With r2SCAN, we obtain for tetragonal Sc5Y3N8 in P4mm, tetragonal a hole eff. mass (directional harmonic avg.) of 0.458 m₀.
Calculations on tetragonal AgCuSc2S4 in I-42m, tetragonal with PBEsol yield a hole eff. mass (directional harmonic avg.) of 1.161 m₀, a VRH shear modulus G of 10.04 GPa, an aggregate Young's modulus Y (VRH) of 28.79 GPa, a single-crystal elastic constant C11 of 87.97 GPa and a single-crystal elastic constant C12 of 77.02 GPa.
With optPBE-vdW, we obtain for trigonal HgPbSe in P3m1, trigonal (remark: doubtful: it relaxed to a cell whose proportions differ from the given one's by over 8%) a hole eff. mass (directional harmonic avg.) of 0.585 m₀, a VRH shear modulus G of 6.77 GPa, an aggregate Young's modulus Y (VRH) of 17.89 GPa, a single-crystal elastic constant C11 of 37.92 GPa and a single-crystal elastic constant C12 of 16.21 GPa.
Calculations on Al3As2N in Cmc21 with rMS-RPBEl yield a hole eff. mass (directional harmonic avg.) of 0.517 m₀.
Calculations on monoclinic Bi3SbS4Te2 in Cm, monoclinic with r2SCAN+D3(BJ) yield a hole eff. mass (directional harmonic avg.) of 0.803 m₀, a VRH shear modulus G of 20.96 GPa, an aggregate Young's modulus Y (VRH) of 52.16 GPa, a maximum zone-centre phonon frequency ω_max of the modelled cell of 250.4 cm⁻¹ and a VRH Poisson's ratio of 0.244.
Calculations on HgV2O6 in Amm2 with LDA (remark: doubtful) yield a hole eff. mass (directional harmonic avg.) of 2.054 m₀.
With r2SCAN, we obtain for Al3B2As5 in Imm2 a hole eff. mass (directional harmonic avg.) of 0.250 m₀.
With SCAN+rVV10, we obtain for triclinic In2P2S2Te3Se3 in P1, triclinic a hole eff. mass (directional harmonic avg.) of 0.675 m₀.
Calculations on monoclinic Ca2MgTeO6 in C2/m, monoclinic with r2SCAN (remark: doubtful) yield a hole eff. mass (directional harmonic avg.) of 1.785 m₀.
With r2SCAN+SOC, we obtain for Fr2MnCl6 in Fm-3m (remark: doubtful) a hole eff. mass (directional harmonic avg.) of 3.411 m₀.
With r2SCAN, we obtain for monoclinic KNaLi2Be4P4 in C2/m, monoclinic (remark: doubtful) a hole eff. mass (directional harmonic avg.) of 0.434 m₀.
Calculations on tetragonal ordered AlP0.25As0.75 in P-4m2, tetragonal with PBEsol yield a hole eff. mass (directional harmonic avg.) of 0.280 m₀, a VRH shear modulus G of 40.90 GPa, an aggregate Young's modulus Y (VRH) of 104.0 GPa, a single-crystal elastic constant C11 of 138.7 GPa and a single-crystal elastic constant C12 of 31.77 GPa.
Calculations on monoclinic ordered SiTe0.5S1.5 in Cm, monoclinic with r2SCAN+D4 (remark: doubtful) yield a hole eff. mass (directional harmonic avg.) of 1.900 m₀.
Calculations on Zn5Se3Te2 in R3m with r2SCAN yield a hole eff. mass (directional harmonic avg.) of 0.265 m₀.
With r2SCAN, we obtain for orthorhombic Cu2CdGeS2Te2 in Fmm2, orthorhombic (remark: doubtful: the gap is so narrow that the bands may be inverted) a hole eff. mass (directional harmonic avg.) of 0.216 m₀.
Calculations on monoclinic MgHfF6 in C2/m, monoclinic with WC (remark: doubtful) yield a hole eff. mass (directional harmonic avg.) of 3.349 m₀.
With LDA, we obtain for trigonal Ge5Si7 in P3m1, trigonal a hole eff. mass (directional harmonic avg.) of 0.164 m₀.
Calculations on monoclinic YIn5O9 in Cm, monoclinic with PBEsol yield a hole eff. mass (directional harmonic avg.) of 1.280 m₀ and a maximum zone-centre phonon frequency ω_max of the modelled cell of 620.2 cm⁻¹.
With TPSS, we obtain for monoclinic NaSbO2 in C2/c, monoclinic a hole eff. mass (directional harmonic avg.) of 1.003 m₀.
With BEEF-vdW, we obtain for monoclinic Sb4O2S2TeSe in Cm, monoclinic a hole eff. mass (directional harmonic avg.) of 0.645 m₀ and a mixing energy relative to Sb2OSSe and Sb2OSTe in the C2/m structure of 2.068 meV per atom.
Calculations on orthorhombic ordered ZnTe0.75Se0.25 in Amm2, orthorhombic with BEEF-vdW yield a hole eff. mass (directional harmonic avg.) of 0.265 m₀.
Calculations on trigonal Ca2MgH6 in P-3m1, trigonal with PBEsol yield a hole eff. mass (directional harmonic avg.) of 0.350 m₀, a VRH shear modulus G of 44.49 GPa, an aggregate Young's modulus Y (VRH) of 105.0 GPa, a single-crystal elastic constant C11 of 108.0 GPa and a single-crystal elastic constant C12 of 17.41 GPa.
Calculations on rhombohedral Be3Zn2Se5 in R3m, rhombohedral with PBEsol yield a hole eff. mass (directional harmonic avg.) of 0.387 m₀.
Calculations on MgBePb2P4 in I-4 with LDA (remark: doubtful: the gap is so narrow that the bands may be inverted) yield a hole eff. mass (directional harmonic avg.) of 0.106 m₀.